Computed values

1. the gas-phase reaction CH3C(CH3)NCHCH2 → CH3C(CH3)N + CH2CH: r²SCAN+rVV10//PBE0-D3(BJ) (remark: not checked against measurements) ΔH<sub>rxn</sub> at 298 K 343.9 kJ/mol